Simulation summary

CaAu2SiS4 (I222) was studied in SCAN+rVV10, where its me* equals 0.28 mₑ.
Within DFT-HSE06, ordered Cd2Se0.5S0.5Po (I-4, No. 82) is found to have a me* of 0.06 mₑ.
ordered K0.5Na0.5TaO3 (P4/mmm, No. 123) was studied in rSCAN, where its me* equals 0.42 mₑ.
Within rVV10, an atomically thin sheet of ordered W0.5Mo0.5SeTe (Cm, No. 8) (2-layer stack) is found to have a me* of 0.52 mₑ.
AgCaSe4SrY (P2/m, No. 10) was studied in DFT-r2SCAN, where its me* equals 0.45 mₑ.
Na2CdGeO4 (I-4) was studied in OFR2, where its me* equals 0.35 mₑ.
Br3Cs2CuFr2 (Cmmm, No. 65) was studied in DFT-HSE06, where its me* equals 0.53 mₑ.
Hg2MgS3 (Cmc21, No. 36) was studied in optPBE-vdW, where its me* equals 0.11 mₑ.
Within DFT (LDA), ordered W0.2Mo0.8S0.8Se1.2 (Cm, No. 8) is found to have a me* of 0.64 mₑ.
SSeTeZn3 (Imm2, No. 44) was studied in DFT-r2SCAN, where its me* equals 0.14 mₑ.
9R-BaGeO3 (R-3m) was studied in SCAN+rVV10, where its me* equals 0.34 mₑ.
Within mTASK, Hf2N4Zr (Cmcm, No. 63) is found to have a me* of 0.40 mₑ.
Ir4P4ScTa2Y (Pm, No. 6) was studied in DFT-r2SCAN, where its me* equals 0.23 mₑ.
Within SCAN, BaSrHf2O6 (Pm) is found to have a me* of 0.54 mₑ.
NaRhS2 (P-3m1) was studied in DFT-r2SCAN, where its me* equals 0.40 mₑ.
Within TASK, ordered Hf0.25Zr0.25Ti0.5S2 (C2/m, No. 12) (remark: doubtful) is found to have a me* of 0.68 mₑ.
Cd2CuGaS4 (I-42m, No. 121) was studied in PBEsol+D3, where its me* equals 0.12 mₑ.
AsBi3Li4Mg4 (P-43m, No. 215) was studied in PBEsol+D3, where its me* equals 0.07 mₑ.
HgMg5O6 (C2/m, No. 12) was studied in rev-vdW-DF2, where its me* equals 0.32 mₑ.
An atomically thin sheet of CoI3 (C2/m, No. 12) (3-layer stack) was studied in r2SCAN+rVV10 (remark: doubtful), where its me* equals 3.98 mₑ.
Within HSE06+D3, an atomically thin sheet of ordered In0.25Ga0.75Se0.75S0.25 (Pm, No. 6) (2-layer stack) is found to have a me* of 0.18 mₑ.
A sheet of In2Si2Te5S was studied in DFT-PBEsol, where its me* equals 0.33 mₑ.
AsBaO8PTi (P3, No. 143) was studied in DFT (LDA) (remark: doubtful), where its me* equals 3.52 mₑ.
An atomically thin sheet of 4H-Br2Cd (1 ML) was studied in DFT (LDA), where its me* equals 0.34 mₑ.
ordered Rb0.2Na0.8I (C2/m, No. 12) was studied in DFT-PBEsol, where its me* equals 0.27 mₑ.
Within rSCAN, ClFRb (I4/mmm, No. 139) is found to have a me* of 1.70 mₑ.
CaCu3Ge3O12Si (R-3, No. 148) was studied in DFT-r2SCAN (remark: doubtful), where its me* equals 5.16 mₑ.
Within DFT-r2SCAN, K3NbO2S2 (Fmm2, No. 42) is found to have a me* of 1.29 mₑ.
Ca4GeO8Pb (Cmmm, No. 65) was studied in DFT-r2SCAN, where its me* equals 0.46 mₑ.
Within DFT-r2SCAN, Ag3As2Rb3 (R-3m, No. 166) is found to have a me* of 0.34 mₑ.
Within MS-PBEl, an atomically thin sheet of Cl6Na2Zr (R-3, No. 148) (2-layer stack) (remark: doubtful: the result may have an error that comes from the set-up or the analysis) is found to have a me* of 2.99 mₑ.
Al2SSe2 (P1, No. 1) was studied in DFT-HSE06, where its me* equals 0.38 mₑ.